## gas-phase ligand exchange Cu(P(CH3)3)(acac) + Al(CH3)3 → Cu(P(CH3)3)(CH3) + Al(acac)(CH3)2, acac: acetylacetonate
PBE0-D3(BJ)//ωB97X-D3(BJ) results
remark: not checked against measurements
298 K reaction enthalpy: -112.1 kJ/mol

## gas-phase reaction MoH2Cp2 + Si(NH2)4 → MoH2(NH2)Cp + Si(NH2)3(cyclo[CHCHCHCHCH]), second reactant: a molecular model of an amino group; surface modeled: silicon nitride
PW6B95-D3(BJ)//ωB97X-D3(BJ) results
remark: not checked against measurements
298 K reaction enthalpy: 270.5 kJ/mol

## gas-phase reaction between Nb(CH<sub>3</sub>)<sub>3</sub>Cl<sub>2</sub> and NH<sub>2</sub> yielding Nb(CH<sub>2</sub>)(CH<sub>3</sub>)<sub>2</sub>Cl<sub>2</sub> and NH<sub>3</sub> by abstraction
ωB97M-V//ωB97X-D3(BJ) results
remark: this method missed its lab check on transition metals' reaction enthalpies; a species has a lower, rearranged form
298 K reaction enthalpy: -41.9 kJ/mol
Gibbs free energy of reaction at 100 °C and 1 bar: -46.3 kJ/mol
Gibbs free energy of reaction at 200 °C and 1 bar: -47.8 kJ/mol
Gibbs free energy of reaction at 300 °C and 1 bar: -49.3 kJ/mol
Gibbs free energy of reaction at 400 °C and 1 bar: -50.9 kJ/mol

## the gas-phase insertion MoBr4 + SiF2 → Mo(SiBrF2)Br3
PBE0-D3(BJ)//ωB97X-D3(BJ) results
remark: the same calculation in ωB97M-V missed its lab check on transition metals' reaction enthalpies
298 K reaction enthalpy: -148.8 kJ/mol

## vapor-phase conversion of Ir(CH<sub>2</sub>CHCH<sub>2</sub>)(CO)<sub>2</sub> into IrH(CH<sub>2</sub>CHCH<sub>2</sub>)(SiH<sub>3</sub>)(CO)<sub>2</sub> via SiH<sub>4</sub> oxidative addition
ωB97M-V//ωB97X-D3(BJ) results
remark: this method missed its lab check on transition metals' reaction enthalpies
298 K reaction enthalpy: -81.1 kJ/mol
Gibbs free energy of reaction at 100 °C and 1 bar: -27.5 kJ/mol
Gibbs free energy of reaction at 200 °C and 1 bar: -12.9 kJ/mol
Gibbs free energy of reaction at 300 °C and 1 bar: 1.6 kJ/mol
Gibbs free energy of reaction at 400 °C and 1 bar: 15.9 kJ/mol

## gas-phase addition Mo((CH3)3CN)2Cl2 + BCl3 → Mo(BCl2NC(CH3)3)((CH3)3CN)Cl3
PBE0-D3(BJ)//ωB97X-D3(BJ) results
remark: not checked against measurements
298 K reaction enthalpy: -65.4 kJ/mol

## the gas-phase oxidative addition Ir(EtCp)(CO) + SiH2Cl2 → IrH(SiHCl2)(EtCp)(CO)
r2SCAN-D4//ωB97X-D3(BJ) results
remark: the same calculation in ωB97M-V missed its lab check on transition metals' reaction enthalpies; strong spin-orbit coupling is left out
298 K reaction enthalpy: -316.3 kJ/mol

## the gas-phase oxidative addition Rh(C2H4)2(acac) + PH3 → RhH(C2H4)2(acac)(PH2), acac: acetylacetonate
PW6B95-D3(BJ)//ωB97X-D3(BJ) results
remark: the same calculation in ωB97M-V missed its lab check on transition metals' reaction enthalpies
298 K reaction enthalpy: 28.1 kJ/mol

## gas-phase abstraction V(N(CH<sub>3</sub>)<sub>2</sub>)4 + CH<sub>3</sub> → V(CH<sub>3</sub>NCH<sub>2</sub>)(N(CH<sub>3</sub>)<sub>2</sub>)3 + CH<sub>4</sub>
r2SCAN-D4//ωB97X-D3(BJ) results
remark: the same calculation in ωB97M-V missed its lab check on transition metals' reaction enthalpies; a ground state's spin is unsure
298 K reaction enthalpy: -58.1 kJ/mol

## vapor-phase conversion of MoH<sub>3</sub>Cl<sub>2</sub> and BH<sub>3</sub> into MoH<sub>4</sub>Cl and BH<sub>2</sub>Cl by exchange of ligands
ωB97M-V//ωB97X-D3(BJ) results
remark: not checked against measurements
298 K reaction enthalpy: 52.6 kJ/mol
Gibbs free energy of reaction at 100 °C and 1 bar: 47.0 kJ/mol
Gibbs free energy of reaction at 200 °C and 1 bar: 45.4 kJ/mol
Gibbs free energy of reaction at 300 °C and 1 bar: 43.7 kJ/mol
Gibbs free energy of reaction at 400 °C and 1 bar: 42.0 kJ/mol

## gas-phase oxidative addition RhCp + Cl2 → RhCpCl2
ωB97M-V//ωB97X-D3(BJ) results
remark: this method missed its lab check on transition metals' reaction enthalpies
298 K reaction enthalpy: -409.9 kJ/mol
Gibbs free energy of reaction at 100 °C and 1 bar: -355.2 kJ/mol
Gibbs free energy of reaction at 200 °C and 1 bar: -339.9 kJ/mol
Gibbs free energy of reaction at 300 °C and 1 bar: -324.5 kJ/mol
Gibbs free energy of reaction at 400 °C and 1 bar: -309.1 kJ/mol

## gas-phase ligand-exchange reaction Mo(N(CH<sub>3</sub>)<sub>2</sub>)4 + AlH<sub>3</sub> → MoH(N(CH<sub>3</sub>)<sub>2</sub>)3 + AlH<sub>2</sub>(N(CH<sub>3</sub>)<sub>2</sub>)
ωB97M-V//ωB97X-D3(BJ) results
remark: not checked against measurements
298 K reaction enthalpy: -20.1 kJ/mol
Gibbs free energy of reaction at 100 °C and 1 bar: -41.7 kJ/mol
Gibbs free energy of reaction at 200 °C and 1 bar: -48.0 kJ/mol
Gibbs free energy of reaction at 300 °C and 1 bar: -54.3 kJ/mol
Gibbs free energy of reaction at 400 °C and 1 bar: -60.7 kJ/mol

## gas-phase ligand exchange Ir(CH2CHCHCH2)Cp + AlCl3 → Ir(CH2CHCHCH2)Cl + AlCpCl2
r2SCAN-D4//ωB97X-D3(BJ) results
remark: not checked against measurements
298 K reaction enthalpy: 145.6 kJ/mol

## gas-phase reaction Rh(OH)<sub>2</sub>Cl + H<sub>2</sub>O → Rh(OH)<sub>3</sub> + HCl
PW6B95-D3(BJ)//ωB97X-D3(BJ) results
remark: the same calculation in ωB97M-V missed its lab check on transition metals' reaction enthalpies
298 K reaction enthalpy: 65.3 kJ/mol

## vapor-phase conversion of W(CH<sub>3</sub>)<sub>6</sub> and Zn(C<sub>2</sub>H<sub>5</sub>)<sub>2</sub> into W(C<sub>2</sub>H<sub>5</sub>)(CH<sub>3</sub>)<sub>5</sub> and Zn(C<sub>2</sub>H<sub>5</sub>)(CH<sub>3</sub>) by exchange of ligands
PBE0-D3(BJ)//ωB97X-D3(BJ) results
remark: not checked against measurements
298 K reaction enthalpy: -14.1 kJ/mol

## the gas-phase protolysis SiH2I2 + CH3CH2OH → SiHI2OCH2CH3 + H2
CCSD(T)//ωB97X-D3(BJ) results
298 K reaction enthalpy: -104.6 kJ/mol